1. SrCa3Pd2 (C2/m): r²SCAN+rVV10 electrons per atom (filled shells, Pd 4d) 9.7, band centre from the Fermi level (filled shells, Pd 4d) -2.90 eV
2. SnAlNi (F-43m): r²SCAN electrons per atom (filled shells, Sn 5p) 2.8, band centre from the Fermi level (filled shells, Sn 5p) -3.63 eV
3. NpSr2Cs3Se6 (C2/m): r²SCAN+rVV10 volume 34.7 Å³/atom
4. GeNb3S6 (P63/mcm): r²SCAN permittivity at 633 nm (ε1) 17, permittivity at 633 nm (ε2) 7.4
5. BiAgCl4 (C2/c): r²SCAN+rVV10 nearest neighbours (Bi–Cl) 2.62 Å, nearest neighbours (Ag–Cl) 2.70 Å
6. La2ZnGa7 (P-4m2): r²SCAN bulk modulus 76 GPa
7. In2PtPdCa (P4/nmm): r²SCAN width of hyperbolic range 0.00 eV, mean interband ε2 from 800 to 2500 nm 45
8. alpha-MgPd3 (I4/mmm): r²SCAN volume 15.2 Å³/atom
9. YbRbBr3 (Pnma): r²SCAN+rVV10 electron mass (along a) 0.31 m_e, electron mass (along b) 0.33 m_e, electron mass (along c) 0.33 m_e
10. NbCs2SCl5 (I4mm): r²SCAN+rVV10 shifted to the HSE06 gap onset of direct absorption at 1 per μm 3.58 eV, calculated onset above band gap 0.58 eV, onset of direct absorption at 10 per μm 3.72 eV, direct absorption at 589 nm 0.00 per μm, efficiency of an ideal solar cell 0.5 μm thick by direct absorption 1.4 %
11. C10H10Br4Cl2N2O2U (P-1): r²SCAN+rVV10 energy above hull 193 meV/atom, cohesive energy 4.73 eV/atom, density 2.91 g/cm³, formation energy with spin-orbit coupling -0.528 eV/atom
12. SnAuTi6 (Pm-3): r²SCAN plasma frequency 1.78 eV, rms Fermi velocity 1.89 ×10⁵ m/s, resistivity times mean free path 33.4 ×10⁻¹⁶ Ω m²
13. Nb2RuZn3 (P63/mmc), 99Ru Mössbauer spectrum: r²SCAN isomer shift against Ru metal (Ru) -0.09 mm/s, quadrupole coupling (Ru) 0.22 mm/s, field gradient Vzz (Ru) 2.82 ×10²¹ V/m², field gradient's asymmetry (Ru) 0.00
14. Ca2H3Br (P-3m1): HSE calculated band gap 2.54 eV
15. SnAgLi2 (F-43m): r²SCAN absorption of a small sphere in water (400 to 700 nm) 29 μm²/μm³, absorption of a small sphere in water (700 to 1350 nm) 3.2 μm²/μm³
16. Pt2Pd2P (Ccc2): r²SCAN (remark: metallic, and in good metals electrons carry most of the heat) bulk over shear modulus 5.55, longitudinal sound speed 4.11 km/s, transverse sound speed 1.57 km/s, mean sound speed 1.78 km/s, Debye temperature 216 K, minimum lattice thermal conductivity 0.67 W/(m K)